{"formula": "CaScHf₂N₄ (1 1 0)", "sg": "Imma, No. 74", "case": "slab thickness = 11.4 Å", "xc": "DFT-r2SCAN", "work function [eV]": 1.88}
{"formula": "VB3", "sg": "R-3m", "case": "(11-20) surface, 4.4 Å film", "xc": "HSEsol", "work function [eV]": 4.90}
{"formula": "AuAg₄", "case": "(101̄1)-cut slab, thickness ≈ 10 Å, indexed as {733} in the underlying cubic cell, Cu substituted for the outermost Ag", "xc": "DFT-HSE06", "work function [eV]": 4.37}
{"formula": "VHfTaC₃ (1 1 0)", "sg": "I4mm, No. 107", "case": "slab thickness = 4.4 Å", "xc": "HSE03", "work function [eV]": 3.27}